Calculated properties

- ordered MgS0.25Se0.5Te0.25 (space group P-4m2): DFT (LDA) atomic volume 25.9 Å³ per atom
- ScRhZnAu (space group Pmmm): DFT-PBEsol Poisson's ratio (Voigt–Reuss–Hill average) 0.356, isotropic aggregate VP 4.442 km/s, polycrystalline shear wave velocity 2.097 km/s, Debye temperature derived from elastic moduli 281.3 K
- Na2TlTaSe4 (space group I-42m): DFT-PBEsol bulk modulus B 24 GPa
- WRuNi2 (space group P4/mmm): DFT (LDA) (remark: doubtful) average Fermi velocity 2.779 10⁵ m/s
- Zr3SeS2 (space group R32): GFN1-xTB (tight binding) atomic volume 20.6 Å³ per atom
- Hf2Zr2Al3 (space group P6/mmm): DFT-PBEsol bulk resistivity at room temperature 28.1 μΩ·cm
- CuAu-ordered GaP0.5As0.5 (space group P-4m2): PET-OMat-S+D3(BJ) (machine-learned potential) atomic volume 21.5 Å³ per atom
- MgFePt2 (space group P4/mmm), biaxially strained by +1% in the (001) plane: revTPSS total magnetic moment per atom 0.90 μB per atom
- NaLa2NbO6 (space group R3): MACE-MPA-0 (machine-learned potential) elastic stiffness c44 35.78 GPa, Poisson's ratio (Voigt–Reuss–Hill average) 0.231, isotropic aggregate VP 4.532 km/s, polycrystalline shear wave velocity 2.680 km/s, Debye temperature derived from elastic moduli 357.8 K
- MgV2F6 (space group C2/m): rVV10 (remark: not the ground state) average electron effective mass 0.61 m0
- TlMgGaI2Br4 (space group C2): DFT (LDA) enthalpy of formation -1.40 eV atom⁻¹
- KNa2POS3 (space group Cm): SevenNet-l3i5 (machine-learned potential) (remark: without LO-TO splitting) highest Γ-point phonon frequency 958 1/cm